formula, symmetry, system, experiment, functional, remark, surface energy σ [J/m^2]
(100)-oriented orthorhombic Ca2BaAs2 surface, Cmc21, film 6.9 angstroms in thickness, -, GGA-PBEsol, -, 0.78
(010)-oriented orthorhombic GaPtCa surface, Pnma, film 6.6 angstroms in thickness, -, PET-OMAD-S (machine-learned potential), -, 0.98
Mg5ZnO6, C2/m, "(100) surface, 13.6 Å film", -, PW91, doubtful: it includes the strain energy of another functional's geometry, 2.29
ZnTe, F-43m, "(110) surface, 15.3 Å film", "surface energy = 0.56 J/m² ((110) face, fracture energy, fracture experiments)", bond-order (force field), -, 0.74
α-quartz SiO2, P3221, "(0001) surface, 7.3 Å film", "SiO2 (quartz, P3121): mean surface energy = 0.78 J/m² (powder)", MACE-MPA-0 (machine-learned potential), -, 2.20
(001)-oriented orthorhombic chromium monoboride surface, -, film 7.3 angstroms in thickness, -, WC, doubtful: it includes the strain energy of another functional's geometry, 4.39
LaSbTe, P4/nmm, "(100) surface, 6.5 Å film", -, PET-MAD-S 1.6 (machine-learned potential), -, 0.95
(110)-oriented tetragonal AlGaSc2N4 surface, P4/mmm, film 4.3 angstroms in thickness, -, GGA-PBE, doubtful: it includes the strain energy of another functional's geometry, 0.89
(010)-oriented orthorhombic MoWGe2Si2 surface, Cmmm, film 12.1 angstroms in thickness, -, PET-OMAD-S (machine-learned potential), -, 1.89
(11-20)-oriented rhombohedral HgCd2Mg2S5 surface, R3m, film 4.1 angstroms in thickness, -, PET-MAD-S 1.6 (machine-learned potential), -, 0.41
wolframite-type ScTaO4, P2/c, "(001) surface, 10.2 Å film", -, LDA, doubtful: it includes the strain energy of another functional's geometry, 1.65
Sn4C3Ge, R3m, "(11-20) surface, 5.7 Å film", -, PET-MAD-S 1.6 (machine-learned potential), -, 0.69
(110)-oriented L10 NiCu surface, -, film 5.2 angstroms in thickness, -, MEAM (force field), -, 1.58
(10-10)-oriented trigonal AlInAs2 surface, P-3m1, film 10.0 angstroms in thickness, -, LDA, doubtful: it includes the strain energy of another functional's geometry, 0.81
NaYBi, I4/mmm, "(100) surface, 6.7 Å film", -, WC, doubtful: it includes the strain energy of another functional's geometry, 0.90
(001)-oriented theta-alumina surface, -, film 11.0 angstroms in thickness, Al2O3 (phase not stated): mean surface energy = 0.9 J/m², GGA-PBE, -, 1.43